We ran HSEsol on hercynite (FeAl$_{2}$O$_{4}$) and found that its ΔH$_{f}$ is -2.80 eV/atom. As measured, it has a formation enthalpy of -470 kcal/mol (298 K).
We ran HSE06 on BiCu$_{3}$O$_{2}$(SeO$_{3}$)$_{2}$Cl (Pmmn) (using r2SCAN+D4 cell and atomic positions) (remark: on the structure from r²SCAN+D4) and found that its high-frequency dielectric constant ε$_{∞}$ is 3.96.
When La3CuO2S3 (Pnma) is calculated with BLYP, the ΔH$_{f}$ is -2.48 eV/atom.
When RuGa2 (Fddd) is calculated with HSE06, the theoretical minimum direct energy gap is 1.50 eV.